When the removal of one surface atom as GaCl3(g) on initially bare GaN(10-10), after adsorbing 8.1 Cl per nm² (0.99 nm² cell) is calculated with r2SCAN+rVV10 (remark: not checked against measurements; a rebuilt layer, which a real surface needn't reach; an upper bound), the lowest-energy removal cost among the sites examined, any ligands taken off the surface is 3.06 eV.
When the removal of one surface atom as Co(g) on initially bare CoSi2(111), ending in a Si-Co-Si trilayer, after adsorbing 0.9 I per nm² (1.10 nm² cell) is calculated with RPBE//r2SCAN+rVV10 (remark: not checked against measurements; an upper bound), the lowest-energy removal cost among the sites examined, any ligands taken off the surface is 5.43 eV.